Simulation summary

Calculations on an O atom (bonded to 3 In and 1 Zn; 3.82 Å from the defect) at interstitial H (charge +1; as a hydroxyl; nearest metals Ga at 2.4 Å, Zn at 2.5 Å, Zn at 2.6 Å, In at 2.9 Å and Zn at 2.9 Å) in a-InGaZnO4 (cooling rate 270 K/ps) with r2SCAN (remark: such values missed their lab check; a learned potential made the glass; includes a lasting rearrangement of the glass) yield a ¹⁷O quadrupole coupling constant (C_Q) of 1.76 MHz and a quadrupolar asymmetry parameter ηQ of 0.71.